DFT results

rev-vdW-DF2 predicts that the band of the O-H stretch of weakly hydrogen-bonded OH bonded to Si (one mode per cell) at the reacting site before the step O-H* + O-MoCl4* → (O)2MoCl3* + HCl (earlier: MoCl5 binds at O-H and loses Cl as HCl) on amorphous SiO2 surface carrying 4.1 × 10¹⁴ OH/cm² (supercell cross-section 1.5 nm²) (remark: not checked against measurements; one small patch, and a learned potential made the glass) has an infrared band strength per cell for out-of-plane polarisation of 74 km/mol.